| Formula | Space group | experiment | Method | Remark | Result |
|---|---|---|---|---|---|
| rutile-type WO2 | - | WO2 (P21/c): formation enthalpy -570 kJ/mol (298 K) | DFT (PBE) | - | ΔH_f -1.85 eV/atom |
| tetragonal HfSi4C5 | I-4 | - | MACE-MPA-0 (machine-learned potential) | without LO-TO splitting | maximum zone-center phonon frequency (no LO-TO splitting) 672 cm-1 |